DFT results

With DFT-r2SCAN, we obtain for SrMg5Sn2 intermetallic (space group Immm) a mean interband ε2 from 800 to 2500 nm of 22.

Calculations on V5W4Rh (space group P4/mmm) with DFT-r2SCAN yield a mean interband ε2 from 800 to 2500 nm of 65.